r2SCAN meta-GGA gives cubic wolfram (W) [Im-3m, No. 229] (under uniaxial tension along [221], all other stress components relaxed) a minimum eigenvalue of the acoustic tensor at 22.5% tensile strain of 16.9 GPa.

rev-vdW-DF2 gives the reaction MoCpN* → Mo(Cp)* + N* on Mo(111) (remark: this method missed its lab check) an activation energy from the adsorbed reactant of 0.84 eV.